Simulation summary

bare Pd(111) slab, recoil ejection of Pd from the surface, outermost palladium atom, bonded to 9 Pd neighbors in the surface, launched outward along the normal with 5.729 eV, 0.79 nm² surface cell at 0 K, one trajectory | r2SCAN molecular dynamics | magnetic moment within the Pd's atomic spheres (at 16.53 fs): 0.31 μB | magnetic moment within the Pd's atomic spheres (at 34.39 fs): 0.28 μB | magnetic moment within the Pd's atomic spheres (at 50.47 fs): 0.26 μB | magnetic moment within the Pd's atomic spheres (at 72.13 fs): 0.24 μB | magnetic moment within the Pd's atomic spheres (at 97.93 fs): 0.22 μB | magnetic moment within the Pd's atomic spheres (at 124.03 fs): 0.20 μB